Computed values

| Crystal | Space group | System | Functional | Remark | Result |
|---|---|---|---|---|---|
| Hf6NbC7 | R-3m | neutral Hf vacancy (site 2 of 3), 42-atom cell | r2SCAN+SOC | - | density of states within about 0.4 eV of the Fermi level 0.258 states/eV per atom |
| Nb2WReSe8 | #25 | Sb_Se (site 3 of 4), site fraction 1/16 | rVV10 | - | density of states within about 0.4 eV of the Fermi level 0.474 states/eV per atom; net spin moment of the cell 0.000 μB; largest spin moment on one atom 0.000 μB |
| CaPdIn4 | #11 | V_Pd^0, 24 atoms/cell | DFT-r2SCAN | - | density of states within about 0.4 eV of the Fermi level 0.371 states/eV per atom |
| SrZnGa | #194 | - | mBEEF | - | density of states within about 0.4 eV of the Fermi level 0.658 states/eV per atom |
| SrPdIn4 | #63 | - | DFT-r2SCAN | - | density of states within about 0.4 eV of the Fermi level 0.367 states/eV per atom; shear modulus (Hill average) 27.51 GPa; Young's modulus (Hill average) 70.97 GPa; Poisson's ratio (Hill average) 0.290; longitudinal speed of sound in a polycrystal 3.563 km/s; transverse speed of sound in a polycrystal 1.938 km/s |
| Ca2PdCuAl4 | Amm2 | neutral Al vacancy (12-fold site), 32-atom cell | DFT-HSE06 | - | density of states within about 0.4 eV of the Fermi level 0.359 states/eV per atom |
| TiMo3S2Se6 | #8 | Bi_S (next to 1 Mo and 2 Ti), site fraction 1/4 | HSE06+D3(BJ) | - | density of states within about 0.4 eV of the Fermi level 0.211 states/eV per atom |
| Ta4AlC3 MAX phase | - | Au_Al, 25% Au substitution | r2SCAN+SOC | - | density of states within about 0.4 eV of the Fermi level 0.311 states/eV per atom |
| Pd2Si | #157 | Na_Si (site 2 of 2), site fraction 1/9 | optB88-vdW | - | density of states within about 0.4 eV of the Fermi level 0.303 states/eV per atom |
| Zr3TiSeTe7 | #156 | Bi_Te (site 6 of 7), site fraction 1/21 | MS0 | - | density of states within about 0.4 eV of the Fermi level 0.392 states/eV per atom |
| CoSi4 | #152 | V_Si^0 (site 3 of 3), 30 atoms/cell | DFT (LDA) | doubtful: the average over energy may be far from the value at the Fermi level itself, and can even change the other way | density of states within about 0.4 eV of the Fermi level 0.277 states/eV per atom |
| Pd7Te | #225 | Pt_Pd (next to 10 Pd and 2 Te), 3.57% Pt substitution | rMS-RPBEl | - | density of states within about 0.4 eV of the Fermi level 1.206 states/eV per atom |
| MnFePt3Ni3 | #115 | Li_Mn, site fraction 1/4 | DFT-PBEsol | - | density of states within about 0.4 eV of the Fermi level 0.826 states/eV per atom; spin polarisation near the Fermi level -6.11 %; net spin moment of the cell 34.48 μB; largest spin moment on one atom 3.546 μB |
| Ca2Al3Ga5 | C222 | - | DFT-HSE06 | - | density of states within about 0.4 eV of the Fermi level 0.234 states/eV per atom |
| Ta2W2MoSi10 | #42 | Mo_Ta^0 (site 1 of 2), 45 atoms/cell | DFT-r2SCAN | - | density of states within about 0.4 eV of the Fermi level 0.212 states/eV per atom |
| MgScPd6 | #123 | Mg_Pd^0 (next to 8 Pd and 4 Sc), 32 atoms/cell | DFT-HSE06 | - | density of states within about 0.4 eV of the Fermi level 0.459 states/eV per atom |